a Si dangling bond (backed by two Si and one O) near the interface of HfO2 on Si(001), 0.4 Å into the Si from interface 1, the upper (001) face of Si against HfO2, total charge 0, reaction: Si• + H2 → Si-H + H by r2SCAN meta-GGA (remark: one path at one site in one model; the released atom ends up bonded, not free; the same calculation in HSE06 missed its lab check) → barrier for the forward reaction 0.71 eV
SiHF<sub>2</sub>(ads) on the mixed Ni–Si termination of NiSi(010) (unit cell edges b < a < c) by rev-vdW-DF2 → net QTAIM charge on the adsorbate -0.19 e, work function shift on adsorption at 1 adsorbate per 1.16 nm² 0.34 eV, harmonic ν<sub>max</sub> of the adsorbate 1563 cm^-1
Sn_6 cluster on 1L-MoS<sub>2</sub>, minimum-energy piled-up or vertical arrangement by r2SCAN+rVV10 → min. d(Sn–Sn), intracluster 2.88 Å, minimum distance to surface S atoms 3.40 Å, cluster charge by Bader (QTAIM) partitioning 0.20 e, m<sub>s</sub> of the cluster (Hirshfeld, net) 0.0 Bohr magnetons, binding energy of the cluster to the surface, relative to the free cluster in the same frozen geometry (positive if bound) 0.70 eV
aqueous Si–N bond cleavage by HF<sub>2</sub>⁻ at a SiH-NH corner site of the Si<sub>4</sub>(NH)<sub>6</sub> cage model of silicon nitride (other corners H-terminated), associative pathway, 3 additional explicit waters, etchant concentration 1 mol/L by PBE0-D3(BJ)/SMD//B3LYP-D4 (remark: this method missed its lab check; the change with temperature is unreliable; ωB97M-V's Si-N barriers are far below those from measured etch rates) → log10 of the Eyring rate constant per bond (s⁻¹) at 80 °C and 1 M etchant 6.0
cubic diamond (carbon), substitutional O impurity, each chemical potential set to the energy per atom of the pure element by r2SCAN with HSE06 band edges (remark: a lower state may be missing; not checked against measurements) → formation energy with the Fermi level at midgap 5.01 eV, thermodynamically stable charge state at E<sub>F</sub> = E<sub>VBM</sub> + E<sub>g</sub>/2 0.00 e
wurtzite AlN in P63mc, Fe on Al's site, in its lowest form at each charge by HSE06 hybrid DFT (remark: not checked against measurements) → (0/−1) defect level above the top of the valence band 3.36 eV, pressure coefficient of ε(0/-1) − E<sub>V</sub> 15 meV/GPa, pressure coefficient of the energy separation from the (0/-1) level up to the CBM 29 meV/GPa; vs lab value: AlN (P63mc): defect level above the valence band 3 eV (for Fe, acceptor, (-/0), Al site, photoluminescence excitation spectroscopy)
Al(111)/wz-Al<sub>0.67</sub>Sc<sub>0.33</sub>N(0001)/Al(111) heterostructure under short-circuit conditions, 8 cation planes thick, ordered alloy with zigzag chains of the rarer cation, fcc Al strained to fit the film, abrupt single-domain model, with 1/3 N removed and 1/3 O added for each outermost cation at its top interface, polarized toward the top interface, planes counted from the interface that the polarization points away from by r2SCAN+rVV10 (remark: not checked against measurements; an electrode reconstructed) → avg. cation Bader charge, cation plane no. 7 2.23 e, avg. cation Bader charge, cation plane no. 8 1.91 e
clean C54 TiSi<sub>2</sub>(001) surface, C atom (in C4F3; bonded to F and C, and to Si of the surface) of reacted hexafluorobutadiene (split into C4F3 (on Si and Ti) and 3 × F (on Ti)), at a coverage of 0.64/nm² by PBEsol ΔSCF on r2SCAN+rVV10 geometries (remark: its lab check passed, but had no case like this; the thin slab distorts; the surface is metastable, as it has a lower form; other products may be lower) → Fermi-referenced C 1s XPS binding energy calibrated to a single measured peak 285.26 eV
gas-phase reaction RhCp(C2H4)(CO) → RhCp(CO) + C2H4 by a collision-limit estimate on ωB97M-V//PBE0-D3(BJ) (remark: not checked against measurements; a ground state's spin is unsure) → log10(k∞,max/s⁻¹) at 200 °C -2.0, log10(k∞,max/s⁻¹) at 300 °C 1.6, log10(k∞,max/s⁻¹) at 400 °C 4.1
amorphous oxide of Ga and Zn in the atomic ratio 2:1, Ga atom (neighbours O at 1.82, 1.84, 1.84 and 1.86 Å; nearest metal Zn at 3.19 Å; 4.67 Å from the defect) at an O vacancy (charge +1; the missing O was bonded to 2 Ga and 1 Zn; nearest metals Ga at 1.9 Å, Zn at 2.0 Å, Ga at 2.2 Å, Ga at 3.2 Å and Ga at 3.5 Å) by LAK on r2SCAN geometries (remark: not checked against measurements; a learned potential made the glass; the isotropic part lacks core polarization; this form is never the stable one in HSE06) → isotropic hyperfine coupling a<sub>iso</sub> of gallium-69 34.3 MHz, ⁶⁹Ga principal HFCC (smallest in magnitude) 31.9 MHz, intermediate-magnitude principal value of the ⁶⁹Ga hyperfine tensor 32.5 MHz, ⁶⁹Ga hyperfine principal value (largest in magnitude) 38.5 MHz
amorphous InGaZnO<sub>4</sub>, O atom (bonded to 1 Ga and 2 Zn; 2.71 Å from the defect) at interstitial H (charge -1; as H on metal; nearest metals Zn at 1.7 Å, In at 1.9 Å, Zn at 2.7 Å, In at 2.9 Å and Ga at 3.3 Å) by HSE06 on r2SCAN geometries (remark: such values missed their lab check; a learned potential made the glass; usually not the lowest form at this charge; includes a lasting rearrangement of the glass; the sign means little, as η is near 1) → ¹⁷O QCC (C_Q) -4.01 MHz
cassiterite (tin dioxide), N substitutional on O, charge 0, spin 1/2, about C2v symmetry, nucleus: Sn with 5 O at 2.05 to 2.08 Å and 1 N at 2.11 Å, 2.11 Å from the atom with the most spin, mean of 2 alike by PBEsol on HSE06 geometries → Voronoi atomic spin population ρ -0.005 electrons